Calculated properties

AgFeO$_2$ (silver ferrite), (001) thin film, thickness t ≈ 10 Å (ordered-cell indices) by HISS (remark: doubtful: the run may have ended in a false, metastable or unconverged electronic or spin state) -> largest spin moment on one atom 2.587 μB
Nb2Ru (space group I4/mmm) by MACE-MPA-0 (machine-learned potential) -> shear modulus (Hill average) 54.04 GPa, Young's modulus (Hill average) 150.2 GPa, elastic constant C11 287.5 GPa, elastic constant C12 195.9 GPa, elastic constant C13 175.3 GPa, elastic constant C33 385.2 GPa
Ta$_2$PdS$_6$ (space group C2/m), Ir incorporated on the Ta sublattice (Ir$_{\mathrm{Ta}}$), on 1 of 6 sublattice sites by rVV10 -> substitution energy 3.58 eV
(001)-oriented CoPt$_2$ surface (space group I4$_1$/amd), slab thickness = 5.7 Å by HSE06 -> net magnetic moment 1.02 μB per atom
Pb3SSe2 (space group P-1), neutral Pb vacancy (site 3 of 4), 24-atom cell, from the pure elements by r2SCAN -> formation energy 2.48 eV
ordered SrHf$_{0.5}$Zr$_{0.5}$O$_3$ (space group P4/m) by SevenNet-0 (machine-learned potential) -> bulk modulus 152 GPa
(110)-oriented TaCuZn$_2$ surface (space group P4mm), slab thickness = 4.0 Å by HISS+SOC -> density of states within about 0.2 eV of the Fermi level 0.328 states/eV per atom
InSnSb (space group P3m1) by LDA (remark: doubtful: it includes the strain energy of another functional's geometry) -> formation energy 0.02 eV per atom
YVO$_4$ (yttrium orthovanadate) (space group I4$_1$/amd), Ge incorporated on the vanadium sublattice (Ge$_{\mathrm{V}}$), on 1 of 6 sublattice sites by OFR2 (remark: doubtful: it includes the strain energy of another functional's geometry) -> substitution energy 5.40 eV
(001)-oriented Ti$_6$AuGa$_5$ surface (space group Immm), slab thickness = 5.9 Å by PBEsol -> density of states within about 0.2 eV of the Fermi level 1.318 states/eV per atom
Ca$_2$Ag$_5$Zn$_2$ (space group P4/mmm), Au incorporated on the Zn sublattice (Au$_{\mathrm{Zn}}$), on 1 of 8 sublattice sites by HSE06 -> substitution energy -0.50 eV
CaMg$_2$Cu$_2$ (space group I4/mmm) by PBEsol -> lowest optical phonon at the zone centre (negative if imaginary) 113.6 cm⁻¹
La$_2$VAsO$_8$ (space group I$\bar{4}$m2) by PBEsol+U -> volume 15.1 Å³ per atom
(110)-oriented GaAlNAs surface (space group Pmn2$_1$), slab thickness = 12.6 Å by LDA -> electron affinity 5.18 eV
PdRhRu$_{12}$ (space group P2/m) by MACE-MPA-0 (machine-learned potential) -> transverse speed of sound in a polycrystal 3.945 km/s, elastic Debye temperature 539.1 K
ZnAl2O4 spinel (space group Fd-3m), Fe substituting for Al, 1 in 16 by r2SCAN -> net spin moment of the cell 5 μB, largest spin moment on one atom 4.062 μB